First-principles data

formula & symmetry & theory & result \\
\hline
cubic MgPb$_{3}$S$_{4}$ & Pm-3m, #221 & r2SCAN+rVV10 & calculated density 6.55 g/cm³; decomposition energy (negative if stable) 123 meV per atom; crystal binding energy relative to isolated atoms 3.73 eV per atom \\
Li5Sn2Bi & P4/nmm & DFT (r2SCAN) & bulk modulus B$_{0}$ 35 GPa \\
tetragonal CdCaO$_{2}$ & P4/mmm, #123 & DFT (r2SCAN) & shear modulus 69 GPa; Young's modulus 177 GPa \\
tetragonal Al$_{2}$MgS$_{4}$ & I-4, #82 & DD-r2SCANH & minimum direct energy gap less the fundamental gap with the dielectric-dependent hybrid DD-r²SCANH 0.09 eV \\